At the r2SCAN+U level, monoclinic GaO5Sc2Ti (Pm, monoclinic) shows a computed band gap Eg of 0.00 eV.

At the r2SCAN+rVV10 level, orthorhombic Bi2IrTe6V (Pmn2_1, orthorhombic) (remark: the magnetic order is undecided) shows a magnetic moment per atom of 0.20 μ_B/atom.

At the DFT (r2SCAN) level, Co2TiGe (Fm-3m) shows a ρ_calc of 8.10 g cm⁻³, a ΔE vs. competing phases of -50 meV per atom, an atomization energy per atom of 5.01 eV per atom and an electronic DOS g(EF) of 0.20 per eV per atom.

According to G0W0@HSE06 with spin-orbit coupling, WSi (P4/nmm) (start: HSE06) has an energy margin of the topological classification (G0W0) of 0.40 eV, an E_inv (G0W0, negative for inverted bands) of -0.61 eV and a persistent inversion energy in the single-shot GW approximation of 0.00 eV.

According to hybrid DFT (HSE06), Na2CdSiO4 (I-42m) has a computed band gap Eg of 3.72 eV.

According to r2SCAN+rVV10, CaCd7Al4As4S8 (R3m) has a mean atomic volume of 24.5 Å³/atom.

At the DFT (r2SCAN) level, BiOF (I41md) shows a ρ_calc of 6.67 g cm⁻³ and an atomization energy per atom of 3.72 eV per atom. Experiment gives BiOF (E0_1 type, P4/nmm) a density of 9.1 g/cm³.

According to r2SCAN+rVV10, orthorhombic BiGeO5Sn (Pnn2, orthorhombic) has a magnetic moment per atom of 0.00 μ_B/atom.

According to DFT (r2SCAN), tetragonal InMn2 (I4/mmm, tetragonal) has a mean atomic volume of 17.4 Å³/atom.

At the r2SCAN+rVV10 level, trigonal Bi2Mn2Pd (P3m1, trigonal) shows a ρ_calc of 9.32 g cm⁻³, a ΔE vs. competing phases of 47 meV per atom, an atomization energy per atom of 3.48 eV per atom and an electronic DOS g(EF) of 0.41 per eV per atom.

At the DFT (r2SCAN) level, tetragonal B2Co14La (I4/mmm, tetragonal) shows a mean atomic volume of 11.5 Å³/atom.

According to r2SCAN+DMFT at 600 K with a fixed double counting, cubic CoInPdZr (F-43m, cubic) (double counting: fixed, bands: r2scan, kelvin: 600) has a relative DMFT spectral weight of the magnetic ions at the poorer gap edge (taken as 0 for no gap or a gap set by a wide band) of 0.00 %.

At the DFT (r2SCAN) level, YZrIrO6 (P-1) shows a mean atomic volume of 12.7 Å³/atom.

At the r2SCAN+rVV10 level, Mn2(CN2)N (P-4m2) shows a magnetic moment per atom of 0.00 μ_B/atom.

According to r2SCAN+rVV10, triclinic CCuNbO5 (P-1, triclinic) (no spin) has a ρ_calc of 3.70 g cm⁻³ and an atomization energy per atom of 5.92 eV per atom.

According to hybrid DFT (HSE06), CaV6Tc4O24 (R-3) has a magnetic moment per atom of 0.00 μ_B/atom.